First-principles data

DFT (PBEsol) run on SnGe3Si2N8 (Pm, No. 6), substitutional aluminum impurity at the germanium site (site 2 of 3), substituted fraction x = 1/6 (remark: doubtful: the moment doesn't fit the electron count, so bands are partly filled on this k-mesh) finished: theoretical maximum gap around the Fermi energy = 2.151 eV, theoretical occupied-unoccupied gap = 0.000 eV
DFT (PBEsol) run on TiGe2O6 (C2, No. 5), (001) surface, 11.6 Å thick finished: surface formation energy = 0.71 J/m²
DFT (PBE) run on MoN (P63/mmc), (10-10) surface, 9.9 Å film finished: mean nearest-neighbour distance = 2.129 Å, z_max − z_min of the slab's atomic positions = 8.819 Å, separation of the closest pair of atoms = 2.095 Å
DFT (r2SCAN) run on L21 Co2CrSi, substitutional iron impurity at the chromium site, substituted fraction x = 1/8 finished: lattice parameter a = 5.590 Å, mean dopant-site bond length (CN = 8) = 2.398 Å, lattice volume change on a per-atom basis = 0.055 %